DFT results

tetragonal Mg6InSn (P4/mmm); SevenNet-l3i5 (machine-learned potential); bulk modulus: 41 GPa
RhPtZnGa (Pmmm); HSE; bulk modulus: 198 GPa
tetragonal ordered HgSn0.5Si0.5As2 (I-42m); SevenNet-0 (machine-learned potential); bulk modulus: 48 GPa
orthorhombic Ta4SiCN2 (Pmm2); PET-OMat-S (machine-learned potential); bulk modulus: 248 GPa
orthorhombic ordered Mg0.5Zn0.5S0.25Te0.75 (Pmm2); SevenNet-0 (machine-learned potential); bulk modulus: 43 GPa
triclinic B2Al2NAs2P (P1); PET-OMat-S (machine-learned potential); bulk modulus: 121 GPa
tetragonal Ge2Nb4GaSiSb4 (I-42m); GGA-PBEsol; bulk modulus: 140 GPa
cubic Sr2Cu (Fm-3m); MACE-MPA-0 (machine-learned potential); bulk modulus: 20 GPa
orthorhombic ordered In0.25Al0.75P0.25Sb0.75 (Pmm2); GGA-PBEsol; bulk modulus: 57 GPa
triclinic Bi3SbSi2O10 (P1); MACE-MPA-0+D3(BJ) (machine-learned potential) (remark: doubtful: the cell is unstable against strain in DFT); bulk modulus: 73 GPa
orthorhombic ordered Cs2CdSn0.5Si0.5 (Amm2); PET-OMat-S (machine-learned potential); bulk modulus: 11 GPa
Ti2Pd3Ag (P4mm); MACE-MPA-0 (machine-learned potential); bulk modulus: 144 GPa